r2SCAN predicts that Ga_{Pt} in Sr2PtPd3 (space group R-3m) (1 in 4) has a density of electronic states g(E) within roughly 0.4 eV on either side of the Fermi level of 0.421 states/eV per atom.

r2SCAN gives neutral Ga_{i} in brownmillerite-type Sr2MnGaO5 (36-atom cell) a density of electronic states g(E) within roughly 0.4 eV on either side of the Fermi level of 0.039 states/eV per atom, a spin polarization P close to the Fermi level of 99.98 %, a total magnetization of the cell of 17 μ_B and a max. atomic spin moment ms of 3.627 μ_B.

HSE06 predicts that Cr substituting for Nb (4-fold site) in Nb5Si3 (space group Fmmm) (1 in 20) has a density of electronic states g(E) within roughly 0.4 eV on either side of the Fermi level of 0.309 states/eV per atom, a spin polarization P close to the Fermi level of 7.75 %, a total magnetization of the cell of 2.026 μ_B and a max. atomic spin moment ms of 2.956 μ_B.

HISS gives MgLa3Al2 (space group P-3m1) a density of electronic states g(E) within roughly 0.4 eV on either side of the Fermi level of 0.517 states/eV per atom.

PBEsol predicts that MnFe2Si (space group Fm-3m) has a density of electronic states g(E) within roughly 0.4 eV on either side of the Fermi level of 0.817 states/eV per atom, a spin polarization P close to the Fermi level of 84.42 % and a max. atomic spin moment ms of 2.413 μ_B.

HSE06 predicts that ordered In0.6Al0.4As (space group C2/m) has a density of electronic states g(E) within roughly 0.4 eV on either side of the Fermi level of 0.395 states/eV per atom.

HSE06 predicts that Mo substituting for Sn in Ta3Sn (space group Pm-3n) (1 in 8) has a density of electronic states g(E) within roughly 0.4 eV on either side of the Fermi level of 0.725 states/eV per atom.

HISS predicts that Ti5MoCo4 (space group P4/mmm) has a density of electronic states g(E) within roughly 0.4 eV on either side of the Fermi level of 0.581 states/eV per atom.

r2SCAN predicts that Zr4CoP (space group P4/mcc) has a density of electronic states g(E) within roughly 0.4 eV on either side of the Fermi level of 0.914 states/eV per atom.

AM05 predicts that Cd_{Si} in C40 TiSi2 (5.56% Cd) has a density of electronic states g(E) within roughly 0.4 eV on either side of the Fermi level of 0.515 states/eV per atom.

r2SCAN+rVV10 predicts that TaCo7 (space group Fm-3m) has a density of electronic states g(E) within roughly 0.4 eV on either side of the Fermi level of 0.749 states/eV per atom, a spin polarization P close to the Fermi level of -73.10 % and a max. atomic spin moment ms of 2.091 μ_B.

rVV10 predicts that CrMn3Te8 (space group R-3m) has a density of electronic states g(E) within roughly 0.4 eV on either side of the Fermi level of 0.502 states/eV per atom, a spin polarization P close to the Fermi level of 16.16 %, a Hill shear modulus of 12.40 GPa, a VRH Young's modulus of 32.93 GPa, a C11 of 63.43 GPa and a C12 of 19.20 GPa.

mBEEF predicts that Mg_{Nb} in A15 Nb3Ge (space group Pm-3n) (16.7% Mg) has a density of electronic states g(E) within roughly 0.4 eV on either side of the Fermi level of 0.685 states/eV per atom.

r2SCAN predicts that Ta_{Ti} in MgTiPd (space group P4/nmm) (1 in 8) has a density of electronic states g(E) within roughly 0.4 eV on either side of the Fermi level of 0.531 states/eV per atom.

HSE06 gives Ba_{Sr} (14-fold site) in Sr3Pd (space group Cmcm) (1 in 18) a density of electronic states g(E) within roughly 0.4 eV on either side of the Fermi level of 0.601 states/eV per atom.

rVV10 predicts that neutral V_{Te} (next to 3 Hf) in HfPtTe4 (space group P-3m1) (24-atom cell) has a density of electronic states g(E) within roughly 0.4 eV on either side of the Fermi level of 0.419 states/eV per atom.

PBEsol predicts that ordered VW2.5Mo2.5 (space group C2/m) has a density of electronic states g(E) within roughly 0.4 eV on either side of the Fermi level of 0.500 states/eV per atom.

WC gives neutral V_{Ru} in LaRu2Ga3 (space group P6/mmm) (36-atom cell) a density of electronic states g(E) within roughly 0.4 eV on either side of the Fermi level of 0.809 states/eV per atom.

r2SCAN+rVV10 predicts that Bi_{Zr} in ZrTi2N3 (space group P-3m1) (1 in 8) has a density of electronic states g(E) within roughly 0.4 eV on either side of the Fermi level of 0.389 states/eV per atom.

HSE06 predicts that W_{Nb} in MgNb2Ir2 (space group P4/mbm) (1 in 12) has a density of electronic states g(E) within roughly 0.4 eV on either side of the Fermi level of 0.466 states/eV per atom.

optB88-vdW gives Sr_{K} (12-fold site) in K8Na3Tl13 (space group R-3m) (1 in 8) a density of electronic states g(E) within roughly 0.4 eV on either side of the Fermi level of 0.336 states/eV per atom.

PBEsol predicts that a neutral Mo vacancy (site 2 of 2) in HfMo2N3 (space group P6322) (36-atom cell) has a density of electronic states g(E) within roughly 0.4 eV on either side of the Fermi level of 0.376 states/eV per atom.

HSEsol predicts that Mo_{Pt} in Pt2Al3 (space group P-3m1) (1 in 18) has a density of electronic states g(E) within roughly 0.4 eV on either side of the Fermi level of 0.232 states/eV per atom.

HSE06 gives Ta2NbSi3C6 (space group P3m1) a density of electronic states g(E) within roughly 0.4 eV on either side of the Fermi level of 0.159 states/eV per atom.